Simulation summary

formula  case  functional  remark  result
dissociative ionization of gas-phase SOF<sub>2</sub> by electron impact to give SF<sub>2</sub>⁺ + O + 2e⁻  -  CCSD(T)//ωB97X-D3(BJ)  not checked against measurements  reaction threshold energy from thermochemistry at 0 K 15.52 eV
bare C54 TiSi<sub>2</sub>(001) surface  reaction [C6H6N]* + HfCl4 → Cl* + [C6H6N]HfCl3 at a full inhibitor layer of aniline (bound by aniline → C6H6N* + H*; 4.5 per nm²), 1.57 nm² supercell  optB88-vdW//r²SCAN+rVV10  not checked against measurements; the slab has a lower form  reaction energy to the fully separated products, referenced to the separated reactants 0.94 eV
ligand redistribution Ti(CH<sub>3</sub>)Cl<sub>3</sub>(g) + SiH<sub>2</sub>Cl<sub>2</sub>(g) → TiCl<sub>4</sub>(g) + SiH<sub>2</sub>ClCH<sub>3</sub>(g)  -  ωB97M-V//ωB97X-D3(BJ)  not checked against measurements  ΔH‡ (298 K, singlet path, vs. separated reactants) 118.9 kJ mol⁻¹
oxygen interstitial near the heterointerface of an amorphous Al<sub>2</sub>O<sub>3</sub> film on amorphous InGaZnO<sub>4</sub>  2.3 Å into the amorphous Al2O3 from interface 1, bonded to 1 Al + 1 In + 1 O at charge +1, bonded to 2 Al + 1 In at charge -2, Fermi level at the VBM of amorphous InGaZnO4, against O2 molecules  HSE  one site in one model; includes a wider rearrangement of the stack; not converged with the cell's size; not checked against measurements  defect formation energy in charge state 0 1.04 eV; defect formation energy in charge state -2 4.20 eV